DFT results

MACE-MPA-0+D3(BJ) (machine-learned potential) predicts that rhombohedral CdPbSSe (R3m, #160) has an arithmetic mean of the Voigt and Reuss shear moduli of 23.79 GPa, a Young's modulus E in the Hill approximation of 63.23 GPa, an elastic stiffness coefficient c11 of 88.96 GPa, an elastic stiffness coefficient c12 of 45.37 GPa, an elastic stiffness coefficient c13 of 48.82 GPa and an elastic stiffness coefficient c33 of 90.56 GPa.
PET-MAD-S 1.6+D3(BJ) (machine-learned potential) predicts that tetragonal tantalum phosphide (I4₁md, #109) has a mean atomic volume of 15.4 Å3/atom.
PET-OMat-S (machine-learned potential) predicts that In3Al2GaAs3Sb3 (P31m) has a bulk modulus of 44 GPa.
PBE gives InScAl2O6 (P21/c) a mean atomic volume of 11.3 Å3/atom.
r2SCAN predicts that B20 manganese monosilicide(001) (film 4.5 angstroms in thickness) has a magnetic moment of 1.28 μB per atom.
PBE gives hexagonal AuCu (P6̄m2, #187) (remark: doubtful) a density of states within about 0.4 eV of the Fermi energy of 0.310 states/eV per atom.
PBEsol predicts that the neutral point defect Nᵢ in orthorhombic titanium monosilicide (Cmmm, #65) (32-atom simulation cell) has a maximum host-atom displacement Δr_max of 0.396 angstrom.
PBE predicts that a neutral Na-on-Pb antisite in Li4Na2HgPb (P4/mmm) (32-atom cell, from the pure elements) (remark: doubtful: it includes the strain energy of another functional's geometry) has an E_f of 1.47 eV.
PBEsol gives the (100) surface of Cd2MgSe3 (I-4m2) (6.4 Å film) an ionisation energy of 5.73 eV.
HSE06 gives the (11-20) surface of ScZnAlO4 (R3m) (8.0 Å film) an ionisation energy of 6.99 eV.
SevenNet-0+D3(BJ) (machine-learned potential) predicts that TaNb5O15 (P1) has a bulk modulus of 103 GPa.
PBE gives trigonal Li₆Nb₂O₆Ta (P3̄1m, #162) (remark: doubtful: it includes the strain energy of another functional's geometry) an energy of mixing ΔE_mix (reference states: Li₂TaO₂ and Li₂NbO₂, both in space group P3̄m1) of -1.308 meV atom⁻¹.
PBE predicts that the point defect Si(Al) in orthorhombic Al₂CuIr (Pmmm, #47) (-3% equibiaxial strain parallel to (100), Si doping level 6.25%) has a density of states within about 0.4 eV of the Fermi energy of 0.337 states/eV per atom.
HSE06@PBE predicts that ferroelectric lithium niobate(112̄0) (film 7.8 angstroms in thickness) has an ionisation energy of 8.34 eV.
PBEsol gives a two-dimensional crystal of Hf₃S₄Se₂ a CBM depth below vacuum of 5.13 eV.
PBE+D4 predicts that trigonal SSe₂Zn₃(112̄0) (P3m1, #156) (film 4.0 angstroms in thickness) has an ionisation energy of 5.92 eV.
PET-OMat-S+D3(BJ) (machine-learned potential) gives Mg substituting for Li in LiZnP (F-43m) (1 in 16) a substitution energy of 0.91 eV.
r²SCAN+D3(BJ) gives a sheet of HfPtS2Se2 (Pm) (2 layers) a cleavage energy E_cl of 0.40 J/m^2.
PBEsol predicts that orthorhombic lithium magnesium nitride(001) (Pnma, #62) (film 12.5 angstroms in thickness) has an ionisation energy of 2.87 eV.
PBEsol predicts that rhombohedral As₂MgSn(112̄0) (R3m, #160) (film 8.6 angstroms in thickness) has a theoretical band-gap energy of 0.59 eV.
revPBE gives orthorhombic CoCuNi (Imm2, #44) a magnetic moment of 0.77 μB per atom.
SevenNet-l3i5 (machine-learned potential) gives monoclinic Se₆Sn₂Ti (C2/m, #12) (remark: doubtful: it includes the strain energy of another functional's geometry) an E_f of -0.57 eV/atom.
SevenNet-0 (machine-learned potential) predicts that the (001) surface of Au3Cd2 (C2/m) (4.7 Å film) has a surface formation energy of 0.58 J/m^2.
PBE+D3(BJ) predicts that a two-dimensional crystal of 4H-tin disulfide (P6₃mc, #186) (layer count 5) (remark: doubtful) has a CBM depth below vacuum of 5.34 eV. In experiments on SnS2 (P-3m1), the electron affinity is 4.2 eV.